{"formula": "NiFeYSi2", "sg": "I-4m2", "xc": "DFT-r2SCAN", "mean energy of a set of vacancies [eV]": 2.04}
{"formula": "L12 Rh3Ta", "xc": "DFT-r2SCAN", "mean energy of a set of vacancies [eV]": 2.77}
{"formula": "WRh2", "sg": "Immm", "xc": "DFT-r2SCAN", "mean energy of a set of vacancies [eV]": 2.46}
{"formula": "ZnCu2LaSr2Si3", "sg": "Cmcm", "xc": "DFT (LDA)", "mean energy of a set of vacancies [eV]": 2.02}
{"formula": "Dy3SrSi4", "sg": "P21/m", "xc": "r2SCAN+rVV10", "mean energy of a set of vacancies [eV]": 1.85}
{"formula": "Sc5Zr7Ni8Cu4Sn12", "sg": "Cm", "xc": "DFT-r2SCAN", "mean energy of a set of vacancies [eV]": 2.52}
{"formula": "Au5K", "sg": "P6/mmm", "xc": "DFT-PBEsol", "mean energy of a set of vacancies [eV]": 0.76}
{"formula": "MnZrSi", "sg": "Pnma", "xc": "DFT-r2SCAN", "mean energy of a set of vacancies [eV]": 2.72}
{"formula": "D8m pentatungsten trisilicide", "xc": "DFT-r2SCAN", "mean energy of a set of vacancies [eV]": 0.73}
{"formula": "Nb2Si", "sg": "I4/mcm", "xc": "DFT-r2SCAN", "mean energy of a set of vacancies [eV]": 2.78}
{"formula": "Ni3Nb2Si", "sg": "P4332", "xc": "DFT-r2SCAN", "mean energy of a set of vacancies [eV]": 2.36}
{"formula": "NiLu", "sg": "Cmcm", "xc": "DFT-r2SCAN", "mean energy of a set of vacancies [eV]": 1.86}
{"formula": "Rh3Re2W", "sg": "P2/c", "xc": "DFT-r2SCAN", "mean energy of a set of vacancies [eV]": 3.06}
{"formula": "HfScSi2", "sg": "Amm2", "xc": "DFT-r2SCAN", "mean energy of a set of vacancies [eV]": 2.23}
{"formula": "VZrGe", "sg": "P4/nmm", "xc": "DFT-r2SCAN", "mean energy of a set of vacancies [eV]": 2.92}
{"formula": "LaTaNi2Si2", "sg": "P63/mmc", "xc": "DFT-r2SCAN", "mean energy of a set of vacancies [eV]": 2.04}
{"formula": "LaNiSb", "sg": "P63/mmc", "xc": "DFT-r2SCAN", "mean energy of a set of vacancies [eV]": 1.85}
{"formula": "Au5Ca6Sb", "sg": "Immm", "xc": "DFT-r2SCAN", "mean energy of a set of vacancies [eV]": 0.79}
{"formula": "Al3GaZr2", "sg": "P63/mmc", "xc": "DFT-r2SCAN", "mean energy of a set of vacancies [eV]": 1.74}
{"formula": "MnP-type PtGe", "sg": "Pnma", "xc": "DFT-r2SCAN", "mean energy of a set of vacancies [eV]": 0.59}
{"formula": "Ni9Si", "sg": "P-1", "xc": "DFT-r2SCAN", "mean energy of a set of vacancies [eV]": 1.30}
{"formula": "V2Ti3Si3", "sg": "P63/mcm", "xc": "DFT-PBEsol", "mean energy of a set of vacancies [eV]": 2.78}
{"formula": "NiLaGe2", "sg": "Cmcm", "xc": "DFT-r2SCAN", "mean energy of a set of vacancies [eV]": 1.60}
{"formula": "Ru2Mg3La3", "sg": "C2/m", "xc": "DFT-r2SCAN", "mean energy of a set of vacancies [eV]": 0.96}